With PBEsol, we obtain for aluminum(III) oxide (Al$_{2}$O$_{3}$) (R-3) (+1% [0001] uniaxial strain) a lowest optical phonon at the zone centre (negative if imaginary) of 274.6 cm⁻¹, a mean electronic relative permittivity of 3.159, a long-wavelength refractive index (mean over directions) of 1.777 and a birefringence (extraordinary less ordinary index) of -0.037. Experimentally, unstrained Al2O3 (corundum, R-3c) has a size of the birefringence of 0.008 (single crystal, visible). Experimentally, unstrained Al2O3 (phase not stated) has an electronic permittivity of 3.1. Experimentally, unstrained Al2O3 (sapphire, R-3c) has a refractive index of 1.769 (at 589.3 nm, 293 K).
With PET-OMat-S (machine-learned potential), we obtain for Bi$_{2}$FeAlO$_{6}$ (P4/mmm) a volume of 11.1 Å³ per atom.